Simulation summary

formula & symmetry & functional & remark & result & experiment \\
\hline
TiMn3Co4 & Im-3m & r²SCAN & - & net magnetization 1.65 Bohr magnetons per atom & - \\
Na2MgUS4 & P2/m & r2SCAN shifted to the HSE06 gap & - & computed excess of the optical onset over the energy gap 0.34 eV; E$_{onset}$ (direct absorption, α = 10/μm) 2.95 eV; 589 nm absorption coefficient due to k-conserving transitions 0.00 per μm; ideal solar cell efficiency for a 0.5 μm thick absorber with direct absorption only 8.3 % & - \\
SrPt2B2C & I4/mmm & r²SCAN & - & bare intraband plasma frequency ħω_p 3.69 eV; smallest principal value of unscreened ħω_p 3.53 eV; position of the lowest plasmon resonance 17.08 eV; total solar absorptance of an opaque surface 51 %; fraction of daylight transmitted by a 10-nm-thick film 26 %; hyperbolic bandwidth 0.00 eV & - \\
SrIn$_2$CrBr$_6$ & P-1 & r2SCAN+U+rVV10 & - & electron DOS mass m$_{de}$ 3.7 mₑ; N$_c$ at 300 K 1.8e+20 cm^-3; energy separation to the next conduction band of the same spin 1.05 eV; separation between the spin-up and spin-down conduction band minima 1.02 eV; effective mass of a hole (m*$_h$) 2.2 mₑ; hole density-of-states effective mass 2.8 mₑ & - \\
RbCoC$_4$O$_4$ & C2/c & r²SCAN & - & energy separation ΔE to the next valence band 0.00 eV & - \\
Nb$_2$Ni$_9$Al & P4/mmm & r²SCAN & - & main component V$_{zz}$ of the EFG tensor at Nb 1.02 ×10²¹ V/m²; η of the EFG at Nb 0.00; absolute value of the nuclear quadrupole coupling constant of niobium 7.88 MHz; highest ν$_{NQR}$(Nb) 1.31 MHz; main component V$_{zz}$ of the EFG tensor at Al -0.02 ×10²¹ V/m² & - \\
AlB2-type HfB$_2$ & P6/mmm & r²SCAN & metallic, and in good metals electrons carry most of the heat & electronic thermal conductivity from the Wiedemann–Franz law at 300 K 140 W m-1 K-1; ratio of bulk modulus to shear modulus 1.02; longitudinal sound velocity v$_L$ 7.27 km s⁻¹; transverse wave speed c$_T$ 4.74 km s⁻¹; Debye sound velocity v$_D$ 5.20 km s⁻¹; Debye temperature 721 K; minimum lattice thermal conductivity 2.0 W m-1 K-1 & Debye temperature 499 K (calorimetric, low temperature, acoustic modes only convention, low-temperature heat capacity) \\
YbAl$_2$S$_4$ & Cccm & r²SCAN & - & ΔH$_f$ -1.59 eV/atom & - \\
Sc$_3$Zn$_{11}$ & Immm & r²SCAN & metallic, and in good metals electrons carry most of the heat & ratio of bulk modulus to shear modulus 2.47; longitudinal sound velocity v$_L$ 4.74 km s⁻¹; transverse wave speed c$_T$ 2.43 km s⁻¹; Debye sound velocity v$_D$ 2.72 km s⁻¹; Debye temperature 321 K; minimum lattice thermal conductivity 0.84 W m-1 K-1 & - \\
K$_2$HgAcF$_8$ & P-1 & r²SCAN & - & electron band mass 26.00 mₑ & - \\
LiVHP$_2$O$_7$ & P-1 & r2SCAN+U & - & net magnetization 0.00 Bohr magnetons per atom & - \\
VCo$_7$ & P-6m2 & r2SCAN + SOC & - & magnetocrystalline anisotropy coefficient 0.77 MJ/m³; E$_{MCA}$ 0.052 meV per magnetic atom; anisotropy field 1.6 T; κ (magnetic hardness) 0.82; theoretical limit of the magnetic energy product (BH)_max 286 kJ/m³; spin contribution to the magnetization 1.20 T & - \\
BaNi2Sn2 & C2/m & r²SCAN & - & bare plasma frequency ω$_{pl}$ 3.59 eV; root-mean-square Fermi velocity 5.06 ×10⁵ m/s; ρλ 20.9 ×10⁻¹⁶ Ω m²; minimum plasma frequency 3.46 eV; maximum plasma frequency 3.76 eV; ρλ product along the best axis 20.0 ×10⁻¹⁶ Ω m² & - \\
C6H8Na2O11S2 & P-1 & r2SCAN+rVV10 & - & electron band mass 6.10 mₑ & - \\
CoBPO$_4$(OH)$_2$ & P3$_1$21 & r2SCAN+U & - & incompressibility 102 GPa & - \\
KSc$_5$Se$_8$ & C2/m & r2SCAN + SOC & - & energy separation between the VBM and the split-off band 0.38 eV; valence-band spin splitting Δ$_v$ 0.00 meV; valence-band spin-splitting constant 0.00 eV Å; CB spin splitting 0.00 meV; conduction-band spin-splitting coefficient α 0.00 eV Å & - \\